1. anatase hafnium oxide: SCAN (remark: doubtful: it includes the strain energy of another functional's geometry) ΔE (vs. Pca21 phase) 8.92 meV/atom